First-principles data

When a (1 0 0) slab of florenskyite (TiFeP) (slab: large) is calculated with r²SCAN, the meta-GGA (r2SCAN) adsorption energy for *H is -1.187 eV. We ran HSEsol on monoclinic Ca₇NiSc₁₆Se₃₂ (space group No. 12) (remark: the magnetic order is undecided) and found that its net magnetization is 0.04 Bohr magnetons per atom. When a neutral Al vacancy in Ti2AlN (space group P63/mmc) is calculated with r2SCAN with the RPA's correction, the RPA-corrected aluminum vacancy formation energy is 3.23 eV. When β-Sr₂SiO₄ (space group No. 14) is calculated with r²SCAN, the ionisation energy of a hydrogen-like donor is 67.8 meV, the donor Bohr radius is 9.1 Å and the static dielectric constant for point-charge screening is 12.2. We ran the study of a defect (r2SCAN, against HSE06's band edges) on Sb substituting for S in monoclinic Cu₂CdGeTeS₃ (space group No. 8) and found that its defect formation enthalpy at mid-gap E_F under the growth conditions most favourable to the defect is 1.46 eV and its defect formation energy at mid-gap on the lowest-energy site under the most favorable growth conditions is 1.46 eV. We ran r²SCAN on rhombohedral RuRh₄ (space group No. 166) and found that its density is 12.45 g/cc, its energy above the lowest-energy combination of other phases is 18 meV/atom, its cohesive energy (E_coh) is 5.60 eV atom⁻¹ and its electronic density of states at the Fermi level N(E_F) is 1.16 per eV per atom. When rhombohedral CsSbO₃ (space group No. 148) is calculated with r2SCAN+rVV10, the formation energy per atom is -1.76 eV atom⁻¹. When tetragonal SrMg₆Zn₂ (space group No. 123) is calculated with r2SCAN+rVV10, the incompressibility is 41 GPa. We ran r2SCAN+rVV10 on rhombohedral ordered ZnSe₀.₂₅S₀.₇₅ (space group No. 160) and found that its volume is 20.1 A^3/atom. We ran HSE06 on orthorhombic Pd₂S₃ (space group No. 59) and found that its calculated smallest direct band-gap energy E_g,dir is 1.22 eV and its bandgap calculated with spin–orbit coupling (SOC) is 1.06 eV. We ran r²SCAN on tetragonal Sr₂NiIrO₆ (space group No. 87) and found that its net magnetization is 0.00 Bohr magnetons per atom. When a (1 0 2) slab of orthorhombic Zr₂Se (space group No. 62) is calculated with r²SCAN, the electron work function is 3.38 eV. When a (2 1 0) slab of B2 RuAl (space group No. 221) is calculated with r²SCAN, the surface energy per unit area is 2.69 J/m². We ran HSE06 on trigonal Y₂CI₂ (space group No. 164) and found that its calculated energy gap is 1.15 eV. We ran HSE06 on monoclinic Cu₂GeTeS₂ (space group No. 8) and found that its net magnetization is 0.00 Bohr magnetons per atom. When NaMg(SO4)F (space group C2/c) is calculated with r²SCAN, the volume is 11.4 A^3/atom. We ran r²SCAN on Sn5W8O22 (space group P63/m) and found that its rigidity modulus is 40 GPa and its Young's modulus (Y) is 102 GPa. When monoclinic AgSn₇Ge₁₆O₄₈ (space group No. 5) is calculated with r²SCAN, the formation energy per atom is -1.66 eV atom⁻¹. We ran r²SCAN on a neutral O vacancy in Ti3SnO8 (space group Immm) (O-rich) and found that its energy of formation is 3.94 eV. We ran HSE06 on monoclinic LaV₃O₉ (space group No. 11) and found that its calculated energy gap is 4.20 eV. We ran r²SCAN on Au2InBi (space group Pm) and found that its incompressibility is 80 GPa. When a (0001) slab of rhombohedral Ti₂FeCoSb₂ (space group No. 160) is calculated with r²SCAN, the meta-GGA (r2SCAN) adsorption energy for *H is -1.21 eV, the meta-GGA (r2SCAN) adsorption energy for *O is -2.08 eV and the hydrogen adsorption energy minus oxygen adsorption energy with the r2SCAN meta-GGA functional is 0.87 eV. When a vacancy on the O sublattice in monoclinic BaZr(AsO₄)₂ (space group No. 12) is calculated with the study of a defect in DD-RSH-CAM (on r2SCAN+rVV10's structures), the depth of the deepest CTL from the closest band edge (DD-RSH-CAM functional) is 3.92 eV and the anion-vacancy donor transition level below E_C calculated with DD-RSH-CAM is 4.18 eV. We ran HSE06 on monoclinic YCu₂Te₃ (space group No. 12) and found that its calculated smallest direct band-gap energy E_g,dir is 0.60 eV.